Computed values

Crystal & Space group & Theory & Result \\
\hline
ordered Cd$_{0.5}$Zn$_{0.5}$Se$_{0.25}$Te$_{0.75}$ & R3m & Stillinger-Weber (force field) & elastic constant C44 19.46 GPa; Poisson's ratio (Hill average) 0.306; longitudinal speed of sound in a polycrystal 3.715 km/s; transverse speed of sound in a polycrystal 1.965 km/s; elastic Debye temperature 211.6 K \\
BaMgZrSe4 & P4/nbm & PET-OMAD-S+D3(BJ) (machine-learned potential) & elastic constant C44 4.38 GPa; Poisson's ratio (Hill average) 0.336; longitudinal speed of sound in a polycrystal 3.031 km/s; transverse speed of sound in a polycrystal 1.507 km/s; elastic Debye temperature 163.7 K \\
KLaZr$_{2}$O$_{6}$ & P4/mmm & SevenNet-0 (machine-learned potential) & elastic constant C44 63.11 GPa; Poisson's ratio (Hill average) 0.290; longitudinal speed of sound in a polycrystal 7.120 km/s; transverse speed of sound in a polycrystal 3.873 km/s; elastic Debye temperature 526.4 K \\
Sr$_{3}$Sc$_{2}$O$_{5}$Se & P4/mmm & MACE-MPA-0 (machine-learned potential) & elastic constant C44 22.21 GPa; Poisson's ratio (Hill average) 0.314; longitudinal speed of sound in a polycrystal 5.546 km/s; transverse speed of sound in a polycrystal 2.889 km/s; elastic Debye temperature 374.9 K \\
ordered LiBa$_{0.5}$Sr$_{0.5}$P & P-3m1 & SevenNet-l3i5 (machine-learned potential) & elastic constant C44 28.28 GPa; Poisson's ratio (Hill average) 0.223; longitudinal speed of sound in a polycrystal 4.665 km/s; transverse speed of sound in a polycrystal 2.785 km/s; elastic Debye temperature 318.1 K \\
ordered In$_{0.25}$Ga$_{0.25}$Al$_{0.5}$Sb & P-42m & PET-OMat-S+D3(BJ) (machine-learned potential) & elastic constant C44 32.94 GPa; Poisson's ratio (Hill average) 0.282; Vickers hardness (empirical estimate) 3.727 GPa; longitudinal speed of sound in a polycrystal 4.054 km/s; transverse speed of sound in a polycrystal 2.233 km/s; elastic Debye temperature 237.3 K \\
Sr2LaBiO6 & R-3 & SevenNet-l3i5 (machine-learned potential) & elastic constant C44 42.83 GPa; Poisson's ratio (Hill average) 0.291; longitudinal speed of sound in a polycrystal 5.062 km/s; transverse speed of sound in a polycrystal 2.746 km/s; elastic Debye temperature 357.2 K \\
Pb$_{2}$BiI & R-3m & DFT-PBEsol & elastic constant C44 27.02 GPa; Poisson's ratio (Hill average) 0.283; longitudinal speed of sound in a polycrystal 2.577 km/s; transverse speed of sound in a polycrystal 1.419 km/s; elastic Debye temperature 142.9 K \\
Ni3Co4Ge2 & P-3m1 & PET-OMat-S (machine-learned potential) & elastic constant C44 44.44 GPa; Poisson's ratio (Hill average) 0.389; longitudinal speed of sound in a polycrystal 5.174 km/s; transverse speed of sound in a polycrystal 2.204 km/s; elastic Debye temperature 329.8 K \\
ordered TiPdGe$_{0.5}$Si$_{0.5}$ & R3m & PET-OMat-S (machine-learned potential) & elastic constant C44 51.26 GPa; Poisson's ratio (Hill average) 0.325; longitudinal speed of sound in a polycrystal 5.821 km/s; transverse speed of sound in a polycrystal 2.961 km/s; elastic Debye temperature 382.4 K \\
ordered K$_{0.5}$Li$_{0.5}$AlSi & P4mm & SevenNet-0 (machine-learned potential) & elastic constant C44 4.38 GPa; Poisson's ratio (Hill average) 0.318; longitudinal speed of sound in a polycrystal 4.164 km/s; transverse speed of sound in a polycrystal 2.152 km/s; elastic Debye temperature 250.6 K \\
IrRhCdAl & F-43m & hybrid DFT (HSE06) & elastic constant C44 89.80 GPa; Poisson's ratio (Hill average) 0.321; longitudinal speed of sound in a polycrystal 5.043 km/s; transverse speed of sound in a polycrystal 2.589 km/s; elastic Debye temperature 351.6 K \\
Ba$_{2}$MgF$_{6}$ & P-3m1 & SevenNet-0+D3(BJ) (machine-learned potential) & elastic constant C44 34.91 GPa; Poisson's ratio (Hill average) 0.302; longitudinal speed of sound in a polycrystal 4.686 km/s; transverse speed of sound in a polycrystal 2.497 km/s; elastic Debye temperature 339.3 K \\
SrInB2O6 & R-3 & MACE-MPA-0 (machine-learned potential) & elastic constant C44 27.29 GPa; Poisson's ratio (Hill average) 0.354; longitudinal speed of sound in a polycrystal 5.570 km/s; transverse speed of sound in a polycrystal 2.646 km/s; elastic Debye temperature 376.4 K \\
Hg5Se4Te & R3m & DFT-PBEsol & elastic constant C44 12.15 GPa; Poisson's ratio (Hill average) 0.370; longitudinal speed of sound in a polycrystal 2.904 km/s; transverse speed of sound in a polycrystal 1.319 km/s; elastic Debye temperature 142.6 K \\
CaIr2O6 & P-31m & MACE-MPA-0 (machine-learned potential) & elastic constant C44 27.27 GPa; Poisson's ratio (Hill average) 0.344; longitudinal speed of sound in a polycrystal 4.307 km/s; transverse speed of sound in a polycrystal 2.100 km/s; elastic Debye temperature 294.5 K \\